{"compound": "Fm-3m Cu(100) on Ia-3 Dy2O3(110)", "method": "r2SCAN+rVV10", "shortest nearest-neighbor distance across the interface [Å]": 2.00, "interfacial dipole [eV]": 2.23}
{"compound": "Co2Al9(101)/Cu(110), fit 4", "method": "r2SCAN+rVV10", "work per unit area to separate the interface into two free surfaces [J m-2]": 3.21, "shortest nearest-neighbor distance across the interface [Å]": 2.27, "ΔΦ (Co2Al9 relative to Cu) [eV]": -0.353}
{"compound": "Y on Ge(110)", "method": "DFT-r2SCAN", "interface energy [J m-2]": -2.59}
{"compound": "NaBr(100)/cubic CsPbBr3(100)", "method": "r2SCAN+rVV10", "work per unit area to separate the interface into two free surfaces [J m-2]": 0.373, "shortest nearest-neighbor distance across the interface [Å]": 3.07, "interfacial dipole [eV]": -0.177}
{"compound": "SrHfO3(101)/Ge(100), fit 3", "method": "r2SCAN+rVV10", "work per unit area to separate the interface into two free surfaces [J m-2]": 1.02, "shortest nearest-neighbor distance across the interface [Å]": 1.91, "interfacial dipole [eV]": -1.62}
{"compound": "CuAl(11-2)/RbCaF3(110)", "method": "r2SCAN+rVV10", "remark": "this method failed a lab check: work of separation", "work per unit area to separate the interface into two free surfaces [J m-2]": 1.11}
{"compound": "CdPSe3 on In2Se3-tet", "method": "r2SCAN+rVV10", "adhesion energy [meV/Å²]": 12.0, "d_int [Å]": 3.53, "interfacial dipole [eV]": -0.0178}
{"compound": "GaAs(110) on top of ZnSe(110)", "method": "r2SCAN+rVV10 with HSE06 band edges", "valence band lineup (GaAs measured from ZnSe) [eV]": 1.03, "conduction band lineup (GaAs measured from ZnSe) [eV]": -0.00771, "expt.": "the interface of GaAs with ZnSe: valence band offset = 1.05 eV (in size, (110) face, non-polar interface, XPS core levels), conduction band offset = 150 meV (ZnSe's edge is the higher, film, MBE ZnSe on n-type GaAs; varies with growth conditions, tunable pump photoreflectance)"}
{"compound": "Pmmn CuTe(001) on I41/amd NbBO4(100)", "method": "r2SCAN+rVV10", "shortest nearest-neighbor distance across the interface [Å]": 3.22, "interfacial dipole [eV]": -0.320}
{"compound": "Cu3TaSe4(100) covered by Al(100)", "method": "r2SCAN+rVV10 with HSE06 band edges", "remark": "this method failed a lab check: a barrier's change between two metals on one substrate", "n-type Schottky barrier height [eV]": 0.799, "p-type Schottky barrier height [eV]": 1.60}
{"compound": "BiOCl(001)/SrTiO3(100)", "method": "r2SCAN+rVV10", "work per unit area to separate the interface into two free surfaces [J m-2]": 0.570, "shortest nearest-neighbor distance across the interface [Å]": 2.70, "interfacial dipole [eV]": -0.814}
{"compound": "Ca3SnO(110) on top of SrF2(110), fit 2", "method": "r2SCAN+rVV10 with HSE06 band edges", "valence band lineup (Ca3SnO measured from SrF2) [eV]": 8.42, "conduction band lineup (Ca3SnO measured from SrF2) [eV]": -0.413}
{"compound": "Ge/Ge0.5625Si0.4375 interface, strained to Ge (110)", "method": "HSE06 with spin–orbit coupling", "conduction band lineup (Ge0.5625Si0.4375 measured from Ge) [eV]": -0.103, "valence band lineup (Ge measured from Ge0.5625Si0.4375) [eV]": 0.282, "calculated band gap Eg of Ge [eV]": 0.716, "calculated band gap Eg of Ge0.5625Si0.4375 [eV]": 0.894}
{"compound": "Lu/AlGaSb2(001)", "method": "DFT-r2SCAN", "interface energy [J m-2]": -1.71}
{"compound": "Nb5Se4(100)/Cu(110), fit 3", "method": "r2SCAN+rVV10", "work per unit area to separate the interface into two free surfaces [J m-2]": 0.919, "shortest nearest-neighbor distance across the interface [Å]": 2.25, "ΔΦ (Nb5Se4 relative to Cu) [eV]": -0.467}
{"compound": "I-42d CuInSe2(110) on F-43m ScNiSb(110)", "method": "r2SCAN+rVV10 with HSE06 band edges", "valence band lineup (CuInSe2 measured from ScNiSb) [eV]": -0.786, "conduction band lineup (CuInSe2 measured from ScNiSb) [eV]": -0.405}